* orthorhombic Sr2AgSc2Ge2VO12 (space group #73): Boltzmann equation in r²SCAN wave-like tunneling fraction of the lattice thermal conductivity at 300 K from the Boltzmann transport equation with r2SCAN 25.08 %, max-to-min anisotropy ratio of the phonon thermal conductivity at 300 K from r²SCAN BTE calculations 1.16, smallest principal value of the lattice thermal conductivity tensor at 300 K from the Boltzmann transport equation with r²SCAN 2.77 W m⁻¹ K⁻¹, mean relative phonon linewidth at 300 K (r2SCAN) 2.3 %, orientation-averaged phonon thermal conductivity at 300 K from r²SCAN Boltzmann transport calculations 2.99 W m⁻¹ K⁻¹
* hexagonal CrOs3B8 (space group #194): r²SCAN E_f -0.32 eV/atom
* tetragonal HgCdZn (space group #107): r²SCAN+rVV10 intraband plasma frequency for a-axis polarisation 8.21 eV, intraband plasma frequency for b-axis polarisation 8.21 eV, ħω_p,c 7.32 eV, maximum plasma frequency over all directions 8.21 eV
* trigonal FeAl2TiN4 (space group #156), wavelength: 555, thickness: 200: r²SCAN, for the best-conducting or the mean polarisation (remark: above a zero of ε1 at 1.10 eV that is too damped to count) energy of the first plasmon for the polarisation of highest conductivity or averaged over polarisations 22.34 eV
* delafossite AgCoO2 (space group #166), temperature: 300: r²SCAN+U lattice thermal conductivity along the most conductive direction at 300 K (BTE, r2SCAN+U) 97.57 W m⁻¹ K⁻¹, r2SCAN+U BTE mean phonon thermal conductivity at 300 K neglecting phonon-isotope scattering 80.24 W m⁻¹ K⁻¹, Γ_4ph/Γ_total of heat-carrying phonons at 300 K (r2SCAN+U, BTE) 10.0 %, Λ_50 (r2SCAN+U phonon BTE, 300 K) 100.5 nm, BTE-calculated LTC along the a axis at 300 K using r2SCAN+U 97.57 W m⁻¹ K⁻¹, b-axis κ_L at 300 K from the phonon BTE with r2SCAN+U 97.57 W m⁻¹ K⁻¹
* orthorhombic KNi2CoO6 (space group #63), temperature: 300: r²SCAN+U phonon thermal conductivity in the c direction at 300 K from the BTE with r2SCAN+U force constants 2.01 W m⁻¹ K⁻¹
* cubic AgCdP (space group #216): r²SCAN E_f 0.00 eV/atom
* Hf2ZrN4 (space group Cmcm), temperature: 300: Boltzmann equation in the hybrid HSE06 average lattice thermal conductivity at 300 K from the Boltzmann transport equation (HSE06) 12.23 W m⁻¹ K⁻¹, lowest directional lattice thermal conductivity at 300 K from the Boltzmann transport equation with HSE06 7.79 W m⁻¹ K⁻¹, max-to-min anisotropy ratio of the phonon thermal conductivity at 300 K from HSE06 BTE calculations 2.46, mean relative phonon linewidth at 300 K (BTE, HSE06) 1.72 %, coherence (tunnelling) conductivity normalised to total κ_L at 300 K (HSE06 + BTE) 4.00 %